Crystal & Space group & Theory & Remark & ω_max(Γ) [1/cm] \\
\hline
Ti-Rh-Cu-Ga compound TiRhCuGa & No. 216 & DFT (r2SCAN) & without LO-TO splitting & 244 \\